DFT results

[r2SCAN] Pd₄Sc₃Y (P4/mmm, #123): Bader partial charge averaged over Y sites = 1.65 e, Bader partial charge averaged over Sc sites = 1.59 e, Bader partial charge averaged over Pd sites = -1.61 e